Compound, Space group, Functional, Remark, Average electron effective mass [mₑ]
Br1 Cs1 I5 In2 Y1, P1, GGA-PBEsol, doubtful, 1.89
Cu2 I4 Zn1, P-42m, DFT-LDA, doubtful, 0.22
ScInO3, R-3, SCAN, -, 0.45
Ag2 Sr1 Te2, P-3m1, r²SCAN, -, 0.14
CsLiGa2S4, I-4, r²SCAN, -, 0.37
Ga2 Mg1 S4, Cmcm, HSE, -, 0.27
Co1 Ir3 Sb4 Se3 Te1, R3, vdW-DF, -, 0.38
BaAl2Ge2O8, P-3, mTASK, -, 0.55